First-principles data

Rh(cyclo-CCHCHCHCH)(CO)₂* → Rh(CO)₂* + cyclo-CCHCHCHCH* on Rh(211) / r2SCAN+rVV10//rev-vdW-DF2 (remark: the same calculation in rev-vdW-DF2 missed its lab check; the saddle has no imaginary mode on a rigid slab; the barrier may be too low, as DFT didn't follow the whole path; the slab's lower magnetic state isn't used) / activation barrier from the adsorbed reactant: 0.75 eV
isolated C adatom on an unsupported InSe monolayer / r2SCAN+rVV10 / most stable charge with Fermi level in mid gap: 0.00 e
Al adatom on free-standing monolayer 2H-MoSe₂ / r2SCAN+rVV10 (remark: depends on the cell's size; such values missed their lab check) / transition level above valence band (+1/0): 1.17 eV / transition level below conduction band (+1/0): 0.40 eV / transition level relative to the vacuum level (+1/0): -4.41 eV
bare Cu(111), one impact of a neutral 75 eV Ar atom, incident along the normal, aimed at a point 0.1 Å from the highest Cu atom, on a line that passes 0.10 Å from Cu at the top and 1.36 Å from Cu 2.1 Å below the top, slab at 0 K, depths below the host's highest atom, negative above it / r2SCAN molecular dynamics (remark: the pseudopotentials make the closest collision's repulsion too high; one trajectory, not a mean) / gain in potential energy (at 0.7 fs): -0.03 eV / gain in potential energy (at 4.1 fs): -0.02 eV / gain in potential energy (at 7.5 fs): 0.15 eV / gain in potential energy (at 10.9 fs): 1.36 eV / gain in potential energy (at 14.5 fs): 15.38 eV / gain in potential energy (at 17 fs): 46.75 eV
gaseous MoO2(OH)2, name: dihydroxodioxomolybdenum / ωB97M-V//ωB97X-D3(BJ) / change in the cation's energy on relaxing from the neutral's geometry: -0.61 eV / change in the anion's energy on relaxing from the neutral's geometry: -1.22 eV
non-crystalline In-Zn oxide of metal composition In:Zn = 1:1, In atom (neighbours O at 2.10, 2.15, 2.15, 2.16, 2.28 and 2.31 Å; nearest metal Zn at 2.99 Å; 3.07 Å from the defect) at interstitial H (charge 0; as H on metal; nearest metals Zn at 1.7 Å, Zn at 1.8 Å, In at 3.0 Å, In at 3.1 Å and Zn at 3.2 Å) / LAK on r2SCAN geometries (remark: a learned potential made the glass; the structure isn't a minimum in HSE06; the isotropic part lacks core polarization; this form is never the stable one in HSE06) / isotropic ¹¹⁵In hyperfine coupling: -51.0 MHz / principal ¹¹⁵In hyperfine value (smallest in size): -49.5 MHz / principal ¹¹⁵In hyperfine value (middle in size): -51.2 MHz / principal ¹¹⁵In hyperfine value (largest in size): -52.3 MHz
adsorbate-free (111) surface of CoSi₂ with Si/Co/Si as its top three atomic layers, C atom (in C2H5Al; bonded to 3 H and C) of reacted AlEt3 (split into C2H5Al (on Co and Si) and 2 × C2H5 (on Si)), adsorption density 0.91 nm⁻² / r2SCAN ΔSCF on r2SCAN+rVV10 geometries (remark: not checked against measurements; other products may be lower) / core-level C 1s binding-energy shift (relative to C bonded to 3 H and C in gaseous AlEt3, after adding the adsorbate-free surface's work function): -0.78 eV / initial-state part of the C 1s shift (relative to C bonded to 3 H and C in gaseous AlEt3, after adding the adsorbate-free surface's work function): 0.83 eV / final-state (screening) part of the C 1s shift (relative to C bonded to 3 H and C in gaseous AlEt3, after adding the adsorbate-free surface's work function): -1.61 eV
OH-terminated amorphous Al₂O₃ (7.2 OH nm⁻²), reaction Hf(NEtMe)4 → HfC12H32N4(H)* (in which the surface's O-H bond parts, with what it took from the surface in brackets; Hf(NEtMe)4 = tetrakis(ethylmethylamido)hafnium), 2.22 nm² supercell / r2SCAN+rVV10 (remark: not checked against measurements; one patch of a glass that a learned potential made; the slab has a lower form) / reaction energy (from the separated reactants to the adsorbed products): -2.46 eV
cleavage of the Ge–Si bond by aqueous F⁻ in the GeH₂(OH)-SiH₃ cluster model of SiGe, plus 3 explicit H2O, etchant conc. 1 M, proceeding associatively / ωB97M-V/SMD//B3LYP-D4 (remark: this method missed its lab check; no saddle was found, so a constrained structure stands in for it; in ωB97M-V/SMD it lies below a neighboring minimum, so is no barrier from that side) / Gibbs energy of the third transition state relative to the separated reactants (Ge-O forms, 25 °C): 130.0 kJ/mol
4H-SiC (P6₃mc), Rh at the Si position, Si(h) site, total magnetization 0 μ_B (q = +1) and 1 μ_B (q = 0) / hybrid DFT (HSE06) / mass-weighted displacement ΔQ between the charge states (+1/0): 0.75 amu^½ Å / largest displacement of an atom between the charge states (+1/0): 0.10 Å
bcc tungsten (110) junction containing 7 sulfur atoms per square nanometre at the interface, lower layer first, close-packed rows parallel / DFT (PBEsol) (remark: the same calculation in r2SCAN missed its lab check; an idealized interface; the parted faces rebuild) / work of separation (at the weakest cut): 3.75 J/m²
bare Ir(111), F atom (bonded to S; F-S 1.57 Å; one of 2 alike) of intact adsorbed SF4, coverage 0.98 per nm² / r2SCAN ΔSCF on r2SCAN+rVV10 geometries (remark: not checked against measurements; at best metastable, as a reacted form is lower) / core-level F 1s binding-energy shift (relative to F bonded to S in gaseous SF4, 1.56 Å from its heavy neighbour, after adding the adsorbate-free surface's work function): -3.10 eV / initial-state part of the F 1s shift (relative to F bonded to S in gaseous SF4, 1.56 Å from its heavy neighbour, after adding the adsorbate-free surface's work function): 0.04 eV / final-state (screening) part of the F 1s shift (relative to F bonded to S in gaseous SF4, 1.56 Å from its heavy neighbour, after adding the adsorbate-free surface's work function): -3.14 eV